| Compound | Symmetry | Case | measured | Method | Remark | Result |
|---|---|---|---|---|---|---|
| trigonal Pd9Mg2Cd | P-3m1, No. 164 | - | - | GGA-PBEsol | - | computed energy band gap 0.00 eV |
| monoclinic Cd4MgZnSe5Te | Cm, No. 8 | - | - | PET-OMat-S (machine-learned potential) | - | minimum optical phonon frequency ω_min at the Γ point (imaginary modes negative) 35.65 1/cm |
| tetragonal SrMn2C2 | I4/mmm, No. 139 | - | - | HISS | without LO-TO splitting | highest optical phonon frequency at Γ 550 1/cm |
| rhombohedral NaLaHf2O6 | R3, No. 146 | - | - | DD-r2SCANH | - | computed energy band gap 6.86 eV |
| Zr2TiGa | P4/mmm | - | - | GGA-PBEsol | - | elastic stiffness constant C13 90.86 GPa; elastic stiffness constant C33 167.4 GPa; elastic stiffness constant C44 88.99 GPa; Drude plasma energy ħω_p averaged over directions 3.906 eV; ħω_p,ab 4.031 eV; ħω_p,c 3.645 eV |
| triclinic GaPSSe3 | P1, No. 1 | - | - | GGA-PBEsol | - | volume per atom 24.6 Å^3/atom |
| rhombohedral Y2LuAlO6 | R-3, No. 148 | - | - | GGA-PBEsol | - | directionally averaged long-wavelength refractive index 2.080; optical anisotropy Δn (ne − no) -0.148 |
| ScPO4 | P21/c | on the lattice of ScSbO4 | - | HSE | - | computed direct band gap 4.096 eV |
| monoclinic Zr3Ti3C4 | C2, No. 5 | - | - | r²SCAN | - | EPC constant λ 0.546; electron mean free path λ (300 K) 2.414 nm |
| rhombohedral Pb3CdS2Se2 | R3m, No. 160 | - | - | HSE | - | computed energy band gap 0.93 eV |
| trigonal SnPtS4 | P-3m1, No. 164 | - | - | r2SCAN+D3(BJ) | - | directionally averaged hole effective mass (harmonic mean) 1.168 mₑ |
| A15 V3Pb | Pm-3n | - | - | BLYP | - | E_form 0.37 eV atom⁻¹ |
| cubic IrPdCuAl | F-43m, No. 216 | +1% uniaxial strain along [110], other dimensions held | - | HSE | - | D(E) averaged from about 0.2 eV below to about 0.2 eV above EF 0.273 states/eV per atom; Fermi velocity averaged over the Fermi surface 7.350 10⁵ m/s; ΔE vs. the undeformed cell 1.397 meV per atom; axial stress under uniaxial loading (tensile positive) 3.264 GPa |
| rhombohedral Mg3Zn4O7 | R3m, No. 160 | +1% biaxial strain in the (0001) plane | - | rigid-ion Morse (force field) | - | ΔE vs. the undeformed cell 1.722 meV per atom; mean in-plane stress σ∥ (positive = tensile) 2.313 GPa |
| monoclinic lead metatantalate | C2/m, No. 12 | - | - | HSE | - | bulk modulus B 102 GPa |
| hexagonal tungsten disilicide | P6222, No. 180 | +1% uniaxial strain along [1-100], other dimensions held | - | r2SCAN+rVV10+SOC | - | ΔE vs. the undeformed cell 1.887 meV per atom; axial stress under uniaxial loading (tensile positive) 4.481 GPa |
| β-lead monoxide | - | - | formation enthalpy = -218.1 kJ/mol (massicot, 298.15 K) | HSE | doubtful: it includes the strain energy of another functional's geometry | E_form -1.02 eV atom⁻¹ |
| orthorhombic LiAgTe | Cmme, No. 67 | - | - | r2SCAN-L | - | volume per atom 27.0 Å^3/atom |
| tetragonal AuAg3 | I4/mmm, No. 139 | - | - | PET-MAD-S 1.6 (machine-learned potential) | - | volume per atom 17.6 Å^3/atom |
| NiTeSe | Pmn21 | - | - | r2SCAN+SOC | - | volume per atom 20.3 Å^3/atom |
| monoclinic PoTeSe4 | P2/m, No. 10 | +5.4% shear strain between [100] and [010] | - | LDA | - | ΔE vs. the undeformed cell 6.668 meV per atom; shearing stress (τ) 1.462 GPa |
| tetragonal MgMnNi4Au2N2 | I4/mmm, No. 139 | - | - | LDA | not the ground state | D(E) averaged from about 0.2 eV below to about 0.2 eV above EF 0.594 states/eV per atom; DOS spin polarization near EF -6.66 %; highest spin magnetic moment among all atomic sites 3.132 Bohr magnetons |
| monoclinic Rb2SnCl2Br4 | C2/m, No. 12 | - | - | LDA | - | me* 0.41 mₑ |
| MgP2 | Pna21 | - | - | LDA | - | directionally averaged hole effective mass (harmonic mean) 0.780 mₑ |